Calculated properties

## Cs2TeS2 (Cmc21)
r2SCAN+rVV10 shifted to the HSE06 gap results
n (E ∥ a, λ = 589 nm): 2.74
index of refraction for b-polarized light (589 nm): 2.07
index of refraction for c-polarized light (589 nm): 2.66

## KMnAuS2 (Cmme)
r2SCAN+rVV10 shifted to the HSE06 gap results
n (E ∥ a, λ = 589 nm): 2.90
index of refraction for b-polarized light (589 nm): 2.46
index of refraction for c-polarized light (589 nm): 2.66

## C3H5N9 (P-1)
r2SCAN+rVV10 shifted to the HSE06 gap results
refractive index at 589 nm at 37° to the c axis: 1.60
real part of the refractive index at 589 nm with the electric field 46° off the b axis: 1.76
RI at 589 nm (vibration direction 43° from a): 1.85

## Ba2BiAlS5 (Pnma)
r2SCAN shifted to the HSE06 gap+SOC results
n (E ∥ a, λ = 589 nm): 2.50
index of refraction for b-polarized light (589 nm): 2.60
index of refraction for c-polarized light (589 nm): 2.56